Compound, Space group, Theory, Calculated smallest direct gap [eV]
triclinic BiGaSb2Te6, "P1, triclinic", HSE12s, 0.981